Computed values

When the etch step (*O)SiF3 + COF2(g) → *OCOF + SiF4(g) (COF2 breaking the last Si-O back bond; once the site has reacted with 2 HF) on α-cristobalite SiO2 cut along the (101) plane and hydroxylated to 4.9 Q³ Si–OH groups per nm² (1.63 nm² cell) is calculated with transition-state theory on HSE06-D3(BJ)//r2SCAN+rVV10 (remark: r2SCAN+rVV10 missed its lab check on barriers), the log10 of the reaction rate per free site in s⁻¹ from the gas phase at 1 Torr and 25 °C is -41.0, the log10 of the reaction rate per free site in s⁻¹ from the gas phase at 1 Torr and 250 °C is -24.1, the log10 of the reaction rate per free site in s⁻¹ from the gas phase at 1 Torr and 600 °C is -14.8, the log10 k (k in s⁻¹, reaction from the adsorbed state, 25 °C) is -34.9, the log10 k (k in s⁻¹, reaction from the adsorbed state, 250 °C) is -16.1 and the log10 k (k in s⁻¹, reaction from the adsorbed state, 600 °C) is -6.1. We ran transition-state theory on HSE06-D3(BJ)//r2SCAN+rVV10 on the reaction GeH4(g) + Cl* → H* + GeH3Cl(g) (exchange with a surface group; the two bonds swap partners) at a surface Si atom on Cl/Si(001)-(2×1) with one subsurface Ge atom under the active site (2.36 nm² cell) (remark: not checked against measurements) and found that its log10 of the reaction rate per free site in s⁻¹ from the gas at 1 Torr and 400 °C is -8.2, its log10 of the reaction rate per free site in s⁻¹ from the gas at 1 Torr and 600 °C is -5.5, its log10 of the reaction rate per free site in s⁻¹ from the gas at 1 Torr and 800 °C is -3.9 and its log10 of the reaction rate per free site in s⁻¹ from the gas at 1 Torr and 1000 °C is -2.7. When the etch step (*Si)GeI3 + HCl(g) → *SiH + GeI3Cl(g) (HCl breaking the last Ge-Si back bond) on Si(111) with one H bonded to every outermost Si atom (1.15 nm² cell) is calculated with transition-state theory on HSE06-D3(BJ)//r2SCAN+rVV10 (remark: r2SCAN+rVV10 missed its lab check on barriers; a lower path may exist), the log10 of the reaction rate per free site (s⁻¹) from the gas at 1 Torr and 25 °C is -36.2, the log10 of the reaction rate per free site (s⁻¹) from the gas at 1 Torr and 250 °C is -19.4, the log10 of the reaction rate per free site (s⁻¹) from the gas at 1 Torr and 600 °C is -10.3, the log10 of the surface reaction rate constant in s⁻¹ at 25 °C, from the adsorbed state is -31.5, the log10 of the surface reaction rate constant in s⁻¹ at 250 °C, from the adsorbed state is -12.9 and the log10 of the surface reaction rate constant in s⁻¹ at 600 °C, from the adsorbed state is -3.0. We ran transition-state theory on r2SCAN+rVV10 on the reaction SiCl4(g) → SiCl3* + Cl* (dissociative adsorption) at two bonded surface atoms (bare Ge and bare Ge) on otherwise H-terminated Ge(110) (1.36 nm² cell) (remark: this method missed its lab check on barriers) and found that its log10 of the reaction rate per free site in s⁻¹ from the gas at 1 Torr and 300 °C is -1.5, its log10 of the reaction rate per free site in s⁻¹ from the gas at 1 Torr and 400 °C is -1.1, its log10 of the reaction rate per free site in s⁻¹ from the gas at 1 Torr and 500 °C is -0.8, its log10 of the surface reaction rate constant in s⁻¹, starting from the adsorbed state, at 300 °C is 6.6, its log10 of the surface reaction rate constant in s⁻¹, starting from the adsorbed state, at 400 °C is 7.3 and its log10 of the surface reaction rate constant in s⁻¹, starting from the adsorbed state, at 500 °C is 7.9. We ran transition-state theory on HSE06-D3(BJ)//r2SCAN+rVV10 with a ωB97M-V cluster correction on the reaction H(g) + CH3* → CH4(g) (abstraction by a radical) at a surface C atom on otherwise H-covered 4H-SiC(000-1) (a neighbouring C bears H, 0.98 nm² cell) (remark: r2SCAN+rVV10 missed its lab check on barriers) and found that its log10 of the reaction rate per free site (s⁻¹) from the gas phase at 1 Torr and 1100 °C is 0.5, its log10 of the reaction rate per free site (s⁻¹) from the gas phase at 1 Torr and 1350 °C is 1.3 and its log10 of the reaction rate per free site (s⁻¹) from the gas phase at 1 Torr and 1600 °C is 1.9.